Simulation summary

Compound, Space group, Case, experimental value, Functional, Remark, Result
MgCd₅S₂Se₄, #146, "substitutional As impurity at the Se site (next to 3 Cd and 1 Mg), sublattice concentration 1/8", -, vdW-DF2, doubtful: it includes the strain energy of another functional's geometry, ΔE_sub 2.11 eV
V-Ru compound V₃Ru₂, #123, -, -, HSE06, doubtful: it includes the strain energy of another functional's geometry, formation energy -0.39 eV atom⁻¹
ScGa2Al3N6, P3m1, "neutral N vacancy (site 2 of 6), 36-atom cell", -, evGW0@r2SCAN, -, calculated maximum gap around the Fermi energy 1.643 eV; calculated E_gap (HOMO-LUMO) 1.367 eV
Hf₃ZrS₃Se₅, #1, "substitutional Cl impurity at the Se site (site 1 of 5), sublattice concentration 1/10", -, rev-vdW-DF2, -, ΔE_sub -0.71 eV
Ti4MoC4, I4/m, "(100) surface, 6.8 Å film", -, r2SCAN+SOC, doubtful: it includes the strain energy of another functional's geometry, surface energy 2.62 J/m2
Al₈C₃N₄, #166, "substitutional H impurity at the C site (4-fold site), sublattice concentration 1/9", -, PET-MAD-S 1.6 (machine-learned potential), -, ΔE_sub 0.99 eV
ScIn₂AlN₄ (scandium indium aluminum nitride), #156, "neutral native In interstitial, 32-atom host supercell, chemical potentials taken from the elemental phases", -, LDA, doubtful: it includes the strain energy of another functional's geometry, defect formation energy 5.71 eV
Ti-Ta-Zn compound Ti₂Ta₂Zn, #69, "(010)-oriented surface, 6.5 Å thin film", -, PBEsol+DMFT, -, largest local d moment surviving at long times in the paramagnet 0.446 μB; max. instantaneous d moment 1.742 μB; quasiparticle mass enhancement 1/Z 1.250
Y-Ta-Pt compound Y₃TaPt₁₂, #123, -, -, r2SCAN, -, density of states within about 0.4 eV of the Fermi energy 0.449 states/eV per atom
Y₄O (yttrium oxide), #221, "substitutional Cl impurity at the O site, sublattice concentration 1/8", -, r2SCAN+D3(BJ), -, density of states within about 0.4 eV of the Fermi energy 1.156 states/eV per atom
Y-In compound YIn₆, #125, "(100)-oriented surface, 9.8 Å thin film", -, r2SCAN, -, density of states within about 0.2 eV of the Fermi energy 0.479 states/eV per atom
TaRhP, P31m, "neutral P vacancy (3-fold site), 27-atom cell, from the pure elements", -, r2SCAN+SOC, doubtful: it includes the strain energy of another functional's geometry, defect formation energy 3.60 eV
2H-BaNiO3, P63/mmc, "V substituting for Ni, 1 in 6", -, LDA+U, -, total spin moment per cell 1 μB; largest single-site spin moment (m_max) 0.529 μB
Co-Ni compound CoNi₇, #187, -, -, r2SCAN, -, a-axis length 4.916 Å; length of lattice vector c 4.034 Å
La-Rh-Sn compound LaRhSn, #157, -, -, HSE06, -, density of states within about 0.4 eV of the Fermi energy 0.505 states/eV per atom
HfSHBr, #160, "freestanding sheet, 2-layer slab", -, PBEsol, -, calculated E_gap 0.83 eV
Nb-Ir compound NbIr, #123, "substitutional Li impurity at the Ir site, sublattice concentration 1/16", -, PET-OMat-S (machine-learned potential), -, ΔE_sub 1.51 eV
Sr₂MoO₅ (strontium molybdenum oxide), #12, -, -, HSE06, -, a-axis length 12.58 Å; lattice parameter b 6.348 Å; length of lattice vector c 7.132 Å
famatinite (Cu₃SbS₄), -, -, -, SOGGA, -, density of states within about 0.4 eV of the Fermi energy 0.284 states/eV per atom
Co-Ni compound Co₃Ni₄, #139, -, -, r2SCAN, -, density of states within about 0.4 eV of the Fermi energy 0.938 states/eV per atom; spin polarization P close to the Fermi level -71.95 %; largest single-site spin moment (m_max) 1.979 μB
Zr2AlN, R-3m, "neutral Zr vacancy, 52-atom cell", -, r2SCAN+SOC, -, density of states within about 0.4 eV of the Fermi energy 0.367 states/eV per atom
HfZr₃Al₂C₂ (hafnium zirconium aluminum carbide), #156, "substitutional Ge impurity at the C site (next to 6 Zr), sublattice concentration 1/8", -, BEEF-vdW, doubtful: it includes the strain energy of another functional's geometry, ΔE_sub 3.19 eV
CoPS, P21/c, "(100) surface, 10.7 Å film", -, HISS, -, "calculated direct gap Eg,dir 2.076 eV"
La-Rh-Pd compound La₂Rh₂Pd, #127, "(101)-oriented surface, 3.4 Å thin film", -, PBEsol, -, surface energy 1.07 J/m2
BeCdSe₂ (beryllium cadmium selenide), #31, -, -, WC, doubtful, direction-averaged hole mass mh (harmonic mean) 0.716 mₑ
Na2CaZn2O4, C2/m, "Au substituting for Zn, 1 in 6", -, r2SCAN, -, calculated maximum gap around the Fermi energy 2.142 eV; calculated E_gap (HOMO-LUMO) 0.306 eV
Ba-Zn-Al-Ga compound BaZn₂AlGa₄, #71, -, -, HSE06, -, calculated E_gap 0.00 eV
Ag, Fm-3m, "(311) surface, 8.6 Å film", "bulk Ag (Fm-3m): band gap = 0 eV (a metal, no gap)", HISS, -, calculated E_gap 0.00 eV
ScZr5Zn4, P4/mmm, "(110) surface, 4.6 Å film", -, HSE06, -, calculated E_gap 0.00 eV
potassium cuprate(III), -, "(100) slab, ca. 9 Å thick, outermost potassium exchanged for sodium", -, HISS, -, "calculated direct gap Eg,dir 3.493 eV"
MoReSe₄ (molybdenum rhenium selenide), #59, "freestanding sheet, 1-layer", -, r2SCAN+SOC, -, density of states within about 0.2 eV of the Fermi energy 0.459 states/eV per atom
L21 VRu₂Ga, -, "neutral Ru on the Ga site, 32-atom host supercell, chemical potentials taken from the elemental phases", -, r2SCAN, -, defect formation energy 2.89 eV